| formula | space group | system | theory | result |
|---|---|---|---|---|
| Ti2MoPd | P4/mmm | - | EAM (force field) | lowest zone-center optical phonon frequency (negative if imaginary) 136.2 cm⁻¹ |
| ditantalum silicide | I4/mcm, #140 | uniaxial strain ∥ [100]: +2.4% | HISS | near-Fermi-level density of states (DOS, window half-width ≈ 0.2 eV) 0.338 states/eV per atom; strain energy 7.102 meV/atom; σ (uniaxial, tension positive) 6.207 GPa |
| KCa2InBr6 | R3 | - | DFT (PBEsol) | incompressibility 21 GPa |
| Hg$_3$As$_2$Cl$_2$ | P$\bar{1}$, #2 | - | r²SCAN+D3(BJ) | harmonic average of the effective mass of holes over crystal directions 0.296 m0 |